DFT results

Q: What does r2SCAN give for Ba$_2$Sr$_2$PdAu$_2$ [C2/m]?
A: The size of the Sr NMR quadrupolar coupling C$_Q$ is 36.7 MHz, the highest-frequency Sr NQR line is 6.06 MHz, the main component V$_{zz}$ of the EFG tensor at Pd is -2.86 ×10²¹ V/m², the Pd quadrupolar asymmetry parameter η$_Q$ is 0.60, the size of the Pd NMR quadrupolar coupling C$_Q$ is 45.7 MHz and the highest-frequency Pd NQR line is 12.9 MHz.